DFT results

r2SCAN+rVV10 run on α-cristobalite SiO2(101) surface with 4.9 single silanol groups per nm², band of the bend of OH bonded to Mo (the higher in wavenumber of 2 such; one mode per cell) at the reacting site after the step O-MoCl3(OH)* + H2O → O-MoCl2(OH)2* + HCl (earlier: MoCl5 binds at O-H and loses Cl as HCl, then H2O replaces the grafted group's Cl with OH, releasing HCl), 1.6 nm² surface cell (remark: not checked against measurements; the product may have lower forms) finished: infrared intensity (per cell, field normal to the surface) = 0.0 km/mol